Computed values

crystal; system; theory; remark; result
In₂O₃ in the amorphous state; "In atom (bonded to 5 O; 2.23 Å from the defect) at an O vacancy (charge 0; the missing O was bonded to 4 In; nearest metals In at 1.6 Å, In at 1.8 Å, In at 2.2 Å, In at 2.5 Å and In at 3.6 Å)"; LAK on r²SCAN geometries; "such values missed their lab check, which had only other elements; a learned potential made the glass"; QCC C_Q for In-115 -155 MHz
amorphous InGaZnO4 of low density (5.24 g/cm³); "In atom (bonded to 5 O; 2.12 Å from the defect) at an O vacancy (charge +2; the missing O was bonded to 2 In and 1 Zn; nearest metals In at 2.0 Å, In at 2.1 Å, Zn at 2.3 Å, Ga at 3.1 Å and Zn at 3.2 Å)"; HSE06 on r²SCAN geometries; "such values missed their lab check, which had only other elements; a learned potential made the glass; includes a lasting rearrangement of the glass"; QCC C_Q for In-115 259 MHz
non-crystalline In–Ga–Zn oxide with [In]:[Ga]:[Zn] = 1:1:2; "In atom (bonded to 5 O and 1 H; to 5 O without the defect; 2.05 Å from the defect) at interstitial H (charge -1; as H on metal; nearest metals Zn at 1.7 Å, In at 2.1 Å, Zn at 2.3 Å, Ga at 2.6 Å and In at 3.2 Å)"; LAK on r²SCAN geometries; "such values missed their lab check, which had only other elements; a learned potential made the glass; usually not the lowest form at this charge"; QCC C_Q for In-115 -231 MHz
non-crystalline In–Ga–Zn oxide with [In]:[Ga]:[Zn] = 2:1:1; "In atom (neighbours O at 2.12, 2.14, 2.15, 2.19 and 2.35 Å; H at 1.75 Å; nearest metal Ga at 2.97 Å; 1.75 Å from the defect) at interstitial H (charge -1; as H on metal; nearest metals In at 1.8 Å, In at 1.9 Å, Ga at 2.8 Å, In at 3.4 Å and Ga at 3.5 Å)"; HSE06 on r²SCAN geometries; "such values missed their lab check, which had only other elements; a learned potential made the glass; usually not the lowest form at this charge"; "QCC C_Q for In-115 -226 MHz; quadrupolar asymmetry parameter ηQ 0.32"